{"formula": "VSi₂ (vanadium disilicide)", "sg": "P6₂22", "case": "interstitial H atom, P_H₂ = 1 bar, solid solution only, compounds not considered", "xc": "DFT (r2SCAN)", "remark": "not checked against measurements", "log10 of the equilibrium concentration of dissolved H in atoms per host atom at 100 °C": -16.8, "log10 of the equilibrium concentration of dissolved H in atoms per host atom at 400 °C": -11.0, "log10 of the equilibrium concentration of dissolved H in atoms per host atom at 800 °C": -8.3}
{"formula": "an O vacancy holding one H in amorphous In-Ga-Zn oxide (In:Ga:Zn = 1:2:1)", "xc": "HSE06 (relaxed in HSE06)", "remark": "a learned potential made the glass; not checked against measurements; in r2SCAN it would probably ionise first at some sites", "std. dev. over sites of the lowest single-hop barrier, H from metal to hydroxyl, charge +1 [eV]": 0.29, "σ(E_a,min) over sites for a single metal-to-metal H hop, q = +1 [eV]": 0.45}
{"formula": "TaAs (tantalum arsenide)", "sg": "I4₁md", "case": "unsupported Ø 1.64 nm nanowire with [100] axial orientation, made, 42 atoms/cell, cell formula Ta₂₁As₂₁", "xc": "DFT (r2SCAN)", "fractional coordination loss 1 − ⟨Z⟩/Z_bulk of the ideal cut (neighbors within 3.13 Å) [%]": 14, "undercoordinated atom fraction (as cut, before relaxation) [%]": 40}
{"formula": "vacuum-separated ZrO₂ (001) slab containing 2 cation planes and constructed from the non-centrosymmetric orthorhombic structure (space group Pca2_1)", "case": "polar axis [001], adsorbed species: OH⁻ (positive face) and H⁺ (negative face), 1 each per 27 Å²", "xc": "one-shot HSE06 on r2SCAN+rVV10 orbitals and geometries", "remark": "not checked against measurements; it may have no barrier to the lower form; rough, as the bare film leaves this phase; only metastable", "H₂O uptake energy of the bare film, normalised to the number of charge pairs placed on its faces (negative if favourable) [eV]": -0.392}
{"formula": "a-In–Ga–Zn–O with cation ratio In:Ga:Zn = 1:1:2", "case": "O atom (bonded to 1 In, 1 Ga and 1 Zn; 2.66 Å from the defect) at an O vacancy (charge 0; the missing O was bonded to 2 Ga and 1 Zn; nearest metals Ga at 1.5 Å, Ga at 1.8 Å, Ga at 3.2 Å, Zn at 3.3 Å and Zn at 3.4 Å)", "xc": "DFT (r2SCAN)", "remark": "such values missed their lab check; a learned potential made the glass; includes a lasting rearrangement of the glass", "¹⁷O quadrupolar coupling constant C_Q [MHz]": -4.93, "electric-field-gradient (EFG) asymmetry η": 0.89}
{"formula": "hydrogenated amorphous SiCN with 39 atomic percent hydrogen (simulated as Si₃₆N₂₂C₂₈H₅₄)", "case": "reaction Si-N + H2S → Si-SH + H-N of one molecule with one Si-N bond, at one 1.75 Å bond picked as typical, with the attacked Si bonded to 1 N and 3 C, and the leaving N to 3 Si at angles of 119° and 143° to the bond, before the molecule comes", "xc": "r2SCAN+rVV10", "remark": "the glass is a bond-switching model", "Bader effective charge of the Si being attacked [e]": 2.80, "Bader charge on the leaving N atom [e]": -2.32}
{"formula": "wurtzite AlN alloyed with Sc at 50% of the cation sites", "case": "(0001) film, in-plane biaxial strain -1%, a single quasi-random Al₂₄Sc₂₄N₄₈ configuration", "xc": "DFT (r2SCAN)", "remark": "the same calculation in r2SCAN+rVV10 missed its lab check", "high-frequency dielectric constant perpendicular to the c axis": 5.28, "extraordinary component of the high-frequency dielectric tensor, E ∥ c": 5.59}
{"formula": "thermal ALD of Mo3Si on Si-terminated Mo3Si(110) from MoCl5, then SiCl4, then H2", "case": "doses: 10 Pa for 2 s then 100 Pa for 10 s then 100 Pa for 10 s, with 5 s purges", "xc": "a mean-field microkinetic model on r2SCAN+rVV10//rev-vdW-DF2 (worse than guessing on published processes)", "remark": "this model missed its lab check; etching; that may be false, as this functional puts deposition too far uphill", "net growth per cycle (GPC) of Mo at 300 °C [atoms/nm²]": -1.4, "net growth per cycle (GPC) of Si at 300 °C [atoms/nm²]": -0.47}
{"formula": "HfO₂/SiO₂ on strained Si₀.₅Ge₀.₅(001) with the in-plane lattice constant of Si", "case": "Ge atom (bonded to 3 Si at 2.37 to 2.40 Å and 1 Ge at 2.41 Å; 7.4 Å into the Si0.5Ge0.5 from the Si0.5Ge0.5/SiO2 interface at the channel's upper face) in a stack", "xc": "PBEsol ΔSCF on HSE06 geometries", "remark": "atoms' shifts narrowly missed their lab check; one small model of the interface; the alloy is an ordered stand-in", "Ge 2p BE shift (reference: mean peak position inside the Si₀.₅Ge₀.₅) [eV]": 0.00, "germanium 2p binding energy shift excluding final-state effects, measured from the average line inside the Si₀.₅Ge₀.₅ [eV]": 0.00, "final-state screening component of the Ge 2p XPS shift from the mean line in the bulk-like region of the Si₀.₅Ge₀.₅ [eV]": 0.00}
{"formula": "amorphous SiO2 with 4.1 OH per nm²", "case": "(3-aminopropyl)triethoxysilane adsorbed, 1.45 nm² cell, gas at 10 Pa", "xc": "transition-state theory on r2SCAN+rVV10", "remark": "not checked against measurements; one patch of a glass that a learned potential made; the slab has a lower form", "log10 of the equilibrium site occupancy (fraction of sites) by the intact molecule at 250 °C, neglecting reactions": -1.5}
{"formula": "BN", "sg": "F-43m", "case": "coherent twin boundary on (111), a rotation twin, with 10×10²⁰ free electrons per cm³", "xc": "PBEsol on r2SCAN geometries", "remark": "not checked against measurements", "fault energy per unit area [mJ/m²]": 121}
{"formula": "amorphous In-Ga-Zn oxide (In:Ga:Zn = 3:1:1)", "case": "O atom (bonded to 4 In at 2.15 to 2.23 Å), defect-free, quenched sample 4", "xc": "HSE06 on r2SCAN geometries", "remark": "such values missed their lab check; a learned potential made the glass", "¹⁷O quadrupolar coupling constant C_Q [MHz]": 2.06}